Simulation summary

When hexagonal TaNb5N6 (tantalum niobium nitride) (#187) is calculated with WC, the density of states N(E) averaged over approximately E_F ± 0.4 eV is 0.209 states/eV per atom. When trigonal Ti3Mo3C2N4 (#164) is calculated with r2SCAN, the density of states N(E) averaged over approximately E_F ± 0.4 eV is 0.430 states/eV per atom.